## native copper oxide modeled as Cu2O(100) with 5.6 bridging OH nm⁻², bis(ethylcyclopentadienyl)ruthenium adsorbed on a full inhibitor layer of bis(dimethylamino)dimethylsilane (bound by SiMe2(NMe2)2 + H* → SiC4H12N* + C2H7N; 1.4 per nm²), 1.43 nm² cell
optB88-vdW//r2SCAN+rVV10 results
remark: not checked against measurements
molecular adsorption energy, E(surface + molecule) − E(surface) − E(molecule): -1.01 eV

## the Σ31 (7-32)[11-2] symmetric tilt grain boundary in bcc Ta
PBEsol + Landauer transport results
remark: the same calculation in r2SCAN missed its lab check
specific resistance: 0.597 fΩ m²
average electron reflection coefficient: 51.6 %
area-normalized Landauer conductance: 0.8641 ×10¹⁵ S/m²